* Ge, (Sb_Ge + V_Ge) complex, at the measured lattice, charge -2, spin 1/2, about Cs symmetry, nucleus: Ge with 3 Ge at 2.48 to 2.53 Å, with the most spin, mean of 2 alike: r2SCAN on HSE06 geometries (remark: probably depends on the cell's size; the isotropic part lacks core polarization) isotropic hyperfine coupling A_iso of the ⁷³Ge nucleus -134 MHz, b(⁷³Ge) (hyperfine tensor with A∥ = a + 2b) -6.11 MHz
* alpha-quartz GeO2 in P3121, F on O's site next to Y on Ge's site, charge +1, spin 1/2, about C1 symmetry, nucleus: Ge with 4 O at 1.73 to 1.80 Å, 1.8 Å from the atom with the most spin: hybrid DFT (HSE06) (remark: the isotropic part lacks core polarization) isotropic hyperfine coupling A_iso of the ⁷³Ge nucleus 21.7 MHz, b(⁷³Ge) (hyperfine tensor with A∥ = a + 2b) 0.46 MHz
* zincblende SiGe, (P_Ge + Sb_Si) complex, an ordered alloy, charge +1, spin 1/2, about C3v symmetry, nucleus: Ge with 3 Si at 2.38 to 2.39 Å and 1 Sb at 2.61 Å, 4.43 Å from the atom with the most spin, mean of 3 alike: PBEsol on HSE06 geometries (remark: the isotropic part lacks core polarization) isotropic hyperfine coupling A_iso of the ⁷³Ge nucleus -1.37 MHz, b(⁷³Ge) (hyperfine tensor with A∥ = a + 2b) -1.66 MHz